Compound & Symmetry & Method & Result \\
\hline
rhombohedral Al3 Mn1 Ta2 & R$\bar{3}$m, rhombohedral & r2SCAN & quadrupole coupling size (Mn) 2.52 MHz; highest NQR line (Mn) 0.671 MHz; field gradient Vzz (Al) -1.74 ×10²¹ V/m²; field gradient's asymmetry (Al) 0.08; quadrupole coupling size (Al) 6.16 MHz; highest NQR line (Al) 1.84 MHz \\
monoclinic Cu2 S2 Se2 Si1 Zn1 & C2, monoclinic & r2SCAN & electron mass (along b) 0.19 m_e; electron mass (at 6° from c) 0.19 m_e; electron mass (at 6° from the normal to the bc plane) 0.23 m_e \\
orthorhombic Cu2 Pd1 Ti1 & Pmmn, orthorhombic & r2SCAN & energy of formation -0.31 eV per atom \\
orthorhombic Ga2 Pd8 Te1 & Immm, orthorhombic & r2SCAN & colour CIELAB (L*) 82; colour CIELAB (a*) -2; colour CIELAB (b*) 5; colour CIELAB (C*) 5 \\